Calculated properties

We ran DFT-HSE06 on cubic Cs2UBr6 [Fm-3m, #225] and found that its sizes of the largest moments within atomic spheres (U) is 1.94 μB.
When Zr5AgPb3 [P63/mcm] is calculated with DFT-r2SCAN, the field gradient Vzz (Ag) is -1.00 ×10²¹ V/m², the field gradient's asymmetry (Ag) is 0.00, the field gradient Vzz (Pb) is 10.8 ×10²¹ V/m² and the field gradient's asymmetry (Pb) is 0.87.
We ran DFT-HSE06 on monoclinic AgAlMo2O8 [C2/c, #15] and found that its calculated band gap is 4.36 eV.
When monoclinic Nb2Te2S [P21/m, #11] is calculated with DFT-r2SCAN, the field gradient Vzz (S) is 1.84 ×10²¹ V/m², the field gradient's asymmetry (S) is 0.98, the quadrupole coupling size (S) is 3.09 MHz and the highest NQR line (S) is 1.77 MHz.
We ran r2SCAN+rVV10 on orthorhombic Y4InSe3 [Cmmm, #65] and found that its nearest neighbours (Y–Se) is 2.89 Å and its nearest neighbours (Y–In) is 2.94 Å.
When rhombohedral AgAsSe2 [R-3, #148] is calculated with r2SCAN+rVV10, the mean Bader charge (Ag) is 0.36 e, the mean Bader charge (As) is 0.50 e and the mean Bader charge (Se) is -0.43 e.
When triclinic CsKFeBr4 [P-1, #2] is calculated with r2SCAN+U+rVV10, the calculated least direct gap is 2.87 eV.
We ran DFT-r2SCAN on tetragonal Sr3LaZn4 [P4/mmm, #123] and found that its colour CIELAB (L*) is 83, its colour CIELAB (a*) is -3, its colour CIELAB (b*) is 1 and its colour CIELAB (C*) is 3.
We ran r2SCAN+U on orthorhombic Sr2EuFeO5 [Fmmm, #69] and found that its magnetic moment is 0.00 μB/atom.
We ran DFT-r2SCAN on trigonal SrCaZnF6 [P-31c, #163] and found that its nearest neighbours (Zn–F) is 2.04 Å, its nearest neighbours (Ca–F) is 2.24 Å and its nearest neighbours (Sr–F) is 2.44 Å.
We ran DFT-r2SCAN on monoclinic La3Ru2Sn3 [C2/m, #12] and found that its nearest neighbours (La–Ru) is 2.66 Å, its nearest neighbours (Ru–Sn) is 2.66 Å, its nearest neighbours (La–Sn) is 3.35 Å and its nearest neighbours (Sn–Sn) is 3.43 Å.
When La2Ni2Si [Immm] is calculated with DFT-r2SCAN, the interband ε2 (0.5 eV) is 58, the interband ε2 (0.75 eV) is 38, the interband ε2 (1 eV) is 32, the interband ε2 (1.25 eV) is 30, the interband ε2 (1.5 eV) is 31 and the interband ε2 (2 eV) is 21.
We ran DFT-r2SCAN on orthorhombic La5Au2Si2 [Cmce, #64] and found that its nearest neighbours (Si–Si) is 2.56 Å, its nearest neighbours (La–Au) is 3.13 Å and its nearest neighbours (La–Si) is 3.17 Å.
When Sn-119 Mossbauer data on monoclinic Cu2ZnSnTe3Se [Cm, #8] is calculated with r2SCAN+rVV10, the isomer shift against CaSnO3 or SnO2 (Sn) is 2.05 mm/s, the quadrupole splitting (Sn) is -0.23 mm/s, the field gradient Vzz (Sn) is 2.60 ×10²¹ V/m² and the field gradient's asymmetry (Sn) is 0.65.
When orthorhombic KPaPuS4 [Imma, #74] is calculated with r2SCAN+rVV10, the calculated least direct gap is 0.14 eV and the calculated band gap with spin-orbit coupling is 0.10 eV.
When orthorhombic Pd3Au2Sn [Cmmm, #65] is calculated with DFT-r2SCAN, the states at the Fermi level per eV per atom of its element (Pd 4d) is 0.24, the states at the Fermi level per eV per atom of its element (Au 5d) is 0.091, the states at the Fermi level per eV per atom of its element (Sn 5s) is 0.093 and the states at the Fermi level per eV per atom of its element (Sn 5p) is 0.37.
When monoclinic Ba5Si2N6 [C2/c, #15] is calculated with DFT-r2SCAN, the calculated band gap is 1.34 eV.
When Sn3Te2S [Immm] is calculated with r2SCAN+rVV10, the plasmonic quality −ε1/ε2 at 633 nm is 0.02, the sunlight absorbed by an opaque piece is 35 %, the daylight through a 10 nm film is 10 %, the width of hyperbolic range is 0.00 eV and the mean interband ε2 from 800 to 2500 nm is 35.
We ran DFT-r2SCAN on orthorhombic Ca2Fe2Co3C4 [Fmmm, #69] and found that its formation energy is 0.01 eV/atom.
When tetragonal Ge5AsTe4 [I4/mmm, #139] is calculated with r2SCAN+rVV10, the states at the Fermi level per eV per atom of its element (Ge 4s) is 0.15, the states at the Fermi level per eV per atom of its element (Ge 4p) is 0.16, the states at the Fermi level per eV per atom of its element (As 4s) is 0.022, the states at the Fermi level per eV per atom of its element (As 4p) is 0.76, the states at the Fermi level per eV per atom of its element (Te 5s) is 0.020 and the states at the Fermi level per eV per atom of its element (Te 5p) is 0.39.
We ran DFT-r2SCAN on hexagonal Tb3WO6(BO3) [P63, #173] and found that its hole mass (in the ab plane) is 8.0 m_e and its hole mass (along c) is 1.6 m_e.
When trigonal Cs3LaNb2O8 [P-3m1, #164] is calculated with DFT-r2SCAN, the electron effective mass is 1.10 m_e.
We ran DFT-r2SCAN on tetragonal BaAg2Zn4 [I4/mmm, #139] and found that its wavelength (dip in reflectance) is 610 nm and its reflectance (dip in reflectance) is 59 %.
We ran r2SCAN+rVV10 on rhombohedral NiAuTe2 [R-3m, #166] and found that its nearest neighbours (Au–Te) is 2.58 Å and its nearest neighbours (Ni–Te) is 2.59 Å.